First-principles data

RhPS (Pca21, no. 29)
functional: GW (G0W0 from r2SCAN)
calculated band-gap energy: 2.10 eV

Rb2At6IBr (P1, no. 1)
functional: DFT-HSE06
calculated band-gap energy: 2.07 eV